DFT results

## reorganized amorphous InGaZnO4 surface with OH termination after HF adsorption to a coverage of 1.7 nm⁻², in-plane supercell area: 1.16 nm2
r²SCAN+rVV10 results
remark: a rebuilt layer, which a real surface needn't reach; from a provisional projection; one patch of a glass that a learned potential made
bond-averaged F-Ga ICOHP for added F atoms with Ga coordination number 1: -6.19 eV
average F–Ga ICOBI of added F atoms coordinated to 1 Ga: 0.56

## GaN(0001) with every outermost Ga singly capped (OH:H2O = 3:1), following OH → F ligand exchange at 2.9 nm⁻², in-plane supercell area: 1.05 nm2
r²SCAN+rVV10 results
remark: from a provisional projection; the polar slab has an unscreened field; the starting surface has a lower form
bond-averaged F-Ga ICOHP for added F atoms with Ga coordination number 1: -6.66 eV
average F–Ga ICOBI of added F atoms coordinated to 1 Ga: 0.60